DFT results

With r²SCAN+rVV10, we obtain for F-covered ZrN(100) at a coverage of 14.3 F atoms/nm², starting from the clean surface (0.84 nm² cell) (remark: a rebuilt layer, which a real surface needn't reach; from a provisional projection; the slab may be too thin) a mean Zr–N back-bond ICOHP on the unmodified surface (bonds that stay intact, surface Zr later lifted and bonded to 6 added F) of -3.59 eV and a ⟨ICOHP⟩ of intact Zr–N back bonds after modification (lifted surface Zr carrying 6 added F) of -1.88 eV. Calculations on Cl-covered GaN(10-10) at a coverage of 8.1 Cl atoms/nm², starting from the clean surface (0.99 nm² cell) with r²SCAN+rVV10 (remark: a rebuilt layer, which a real surface needn't reach; from a provisional projection) yield a mean Ga–N back-bond ICOHP on the unmodified surface (bonds that stay intact, surface Ga later lifted and bonded to 2 added Cl) of -6.12 eV and a ⟨ICOHP⟩ of intact Ga–N back bonds after modification (lifted surface Ga carrying 2 added Cl) of -3.79 eV.